Calculated properties

Formula & Theory & Remark & Result \\
\hline
Si-Sr-Al-O glass (cation ratio Si:Sr:Al = 86:8:6) & r2SCAN+rVV10 & a learned potential made the glass; the cells have voids; this method failed its lab check; its conductivities tend to be low & κ$_{AF}$ at 600 K 1.10 W m-1 K-1 \\
HZO glass (Zr:Hf = 61:39) & r2SCAN+rVV10 & a learned potential made the glass & harmonic c$_{V}$ at 100 K 0.143 J/(g K); harmonic c$_{V}$ at 150 K 0.221 J/(g K); harmonic c$_{V}$ at 200 K 0.282 J/(g K); harmonic c$_{V}$ at 250 K 0.328 J/(g K); harmonic c$_{V}$ at 300 K 0.361 J/(g K); harmonic c$_{V}$ at 400 K 0.402 J/(g K) \\
SiON glass (36.1 at.% Si, 47.3 at.% O and 16.6 at.% N) & r2SCAN+rVV10 & a learned potential made the glass; the cells have voids & site-averaged N Born charge -2.01 e; site-averaged O Born charge -1.71 e; site-averaged Si Born charge 3.17 e \\
ZTO glass (Sn:Zn = 76:24) & r2SCAN+rVV10 & a learned potential made the glass & harmonic c$_{V}$ at 500 K 0.460 J/(g K); harmonic c$_{V}$ at 600 K 0.475 J/(g K) \\
barium zirconium lanthanum oxide glass (Ba$_{0.37}$Zr$_{0.32}$La$_{0.31}$O$_{1.475}$) & r2SCAN with HSE06's shift & a learned potential made the glass & calculated Tauc bandgap E$_{g}$ 4.981 eV; optical constant n at 633 nm 2.002 \\
zirconium bismuth titanium oxide glass (Zr$_{0.5}$Bi$_{0.28}$Ti$_{0.22}$O$_{1.86}$) & r2SCAN+rVV10 & a learned potential made the glass; this method failed its lab check; its conductivities tend to be low & AF thermal conductivity at 300 K 0.793 W m-1 K-1; thermal diffusivity D at T = 300 K 0.337 mm²/s \\
amorphous Co79P11Nb10 & r2SCAN & a learned potential made the glass & harmonic c$_{V}$ at 500 K 0.407 J/(g K); harmonic c$_{V}$ at 600 K 0.411 J/(g K) \\
W-Y glass (41 at.% Y, balance W) & r2SCAN & a learned potential made the glass & density (d) 10.613 g/cm³; average number of nearest neighbors per atom 12.307; average nearest-neighbor bond length 3.155 Å; formation energy 0.415 eV atom⁻¹ \\
Zn-W-In-O glass (cation ratio Zn:W:In = 78:15:7) & r2SCAN+rVV10 & a learned potential made the glass & mass per unit volume 6.23 g/cm³ \\
boron germanium silicon oxide glass (B$_{0.44}$Ge$_{0.36}$Si$_{0.2}$O$_{1.78}$) & r2SCAN+rVV10 & a learned potential made the glass; this method failed its lab check; its conductivities tend to be low & κ$_{AF}$ at 100 K 0.306 W m-1 K-1; κ$_{AF}$ at 150 K 0.385 W m-1 K-1; κ$_{AF}$ at 200 K 0.435 W m-1 K-1; κ$_{AF}$ at 250 K 0.471 W m-1 K-1; κ$_{AF}$ at 400 K 0.540 W m-1 K-1; κ$_{AF}$ at 500 K 0.569 W m-1 K-1 \\
Co-P-B glass (25 at.% P and 13 at.% B, balance Co) & r2SCAN & a learned potential made the glass & density (d) 7.317 g/cm³; average number of nearest neighbors per atom 11; average nearest-neighbor bond length 2.391 Å; formation energy -0.177 eV atom⁻¹ \\
SiAlON glass (29.8 at.% Si, 11 at.% Al, 24.8 at.% O and 34.3 at.% N) & r2SCAN & a learned potential made the glass & ε(0) 7.854 \\
Si-Sc-O glass (cation ratio Si:Sc = 81:19) & r2SCAN & a learned potential made the glass & formation energy -3.013 eV atom⁻¹ \\
amorphous Si68Al26B6 oxynitride with 18% N & r2SCAN+rVV10 & a learned potential made the glass & optical dielectric constant 2.63; static permittivity ε$_{s}$ 5.85 \\
amorphous Al56Si34Ge10 oxide & r2SCAN+rVV10 & a learned potential made the glass & density (d) 2.925 g/cm³; Young's modulus of elasticity 102.757 GPa; average cation coordination 4.312; average nearest-neighbor bond length 1.744 Å; formation energy -2.922 eV atom⁻¹ \\
Te-Se-Ge glass (32 at.% Se and 30 at.% Ge, balance Te) & r2SCAN+rVV10 & a learned potential made the glass & harmonic c$_{V}$ at 500 K 0.257 J/(g K); harmonic c$_{V}$ at 600 K 0.258 J/(g K) \\